Formula, Symmetry, System, Method, Mean nearest-neighbour distance [angstrom], z_max − z_min of the slab's atomic positions [angstrom], Shortest interatomic distance [angstrom]
LaPd2Ge2, I4/mmm, "(100) surface, 4.4 Å film", DFT (PBE), 2.583, 2.685, 2.508
Y2BiO2, I4/mmm, "(100) surface, film 3.9 angstroms in thickness", DFT (PBE), 2.371, 3.406, 2.131
TaNb3C4, R-3m, "(11-20) surface, film 6.3 angstroms in thickness", DFT (PBEsol), 2.115, 4.702, 2.063
orthorhombic CsPbBr3, Pnma, "(010) surface, 6.8 Å film", DFT (PBEsol), 2.986, 7.117, 2.794
Zr2Ag, I4/mmm, "(001) surface, 6.0 Å film", DFT (PBEsol), 2.935, 3.712, 2.935
SrPd2As2, P4/nmm, "(100) surface, film 6.6 angstroms in thickness", DFT (PBEsol), 2.621, 4.831, 2.442
Ni2GaSb, Pmn2_1, "(100) surface, film 5.5 angstroms in thickness", DFT (PBEsol), 2.399, 4.066, 2.355
In2AlPAs2, Cm, "(010) surface, 6.2 Å film", DFT (LDA), 2.437, 4.724, 2.307
Zn5SSe4, I-4m2, "(100) surface, film 4.0 angstroms in thickness", DFT (PBEsol), 2.331, 2.690, 2.233
NbPS, Immm, "(001) surface, film 6.0 angstroms in thickness", DFT (PBE), 2.451, 4.810, 2.235
Be3CdS2Te2, R3m, "(11-20) surface, film 7.8 angstroms in thickness", DFT (PBE), 2.240, 6.668, 2.018
Ti2SiGe, C2/m, "(100) surface, 6.5 Å film", DFT (PBEsol), 2.612, 4.482, 2.598